Computed values

formula; system; theory; net atomic charge of cadmium from intrinsic atomic orbitals [e]; IAO charge on the glycinate ligand [e]; hydroxide ligand IAO charge [e]; mean net charge per inner-sphere water molecule in the intrinsic atomic orbital basis [e]; intrinsic atomic orbital (IAO) charge of the most positive hydrogen [e]
[Cd(C2H4NO2)(OH)(H2O)4](aq); "octahedral, singlet, ligand bound by 1 amine N; ligand, in any protonation state: glycinate"; ωB97M-V/SMD//B3LYP-D4 with no outer waters; 1.53; -0.74; -0.82; 0.01; 0.425